Simulation summary

At the HSE06 level, Ca on Ge's site in alpha-quartz GeO2 in P3121 (remark: this charge state isn't settled) shows a nearest-neighbor Ca-O distance (charge state -1) of 2.12 Å, a magnitude of the Ca displacement from its lattice site for defect charge -1 of 0.94 Å, a nearest-neighbor Ca-O distance (charge state -2) of 2.15 Å and a magnitude of the Ca displacement from its lattice site for defect charge -2 of 0.25 Å. At the DD-RSH-CAM level, a Ca substitutional on Sr (Ca_Sr) in cubic SrTiO₃ shows a nearest-neighbor Ca-O distance (charge state +2) of 2.34 Å, a magnitude of the Ca displacement from its lattice site for defect charge +2 of 0.28 Å, a nearest-neighbor Ca-O distance (charge state 0) of 2.53 Å and a magnitude of the Ca displacement from its lattice site for defect charge 0 of 0.12 Å.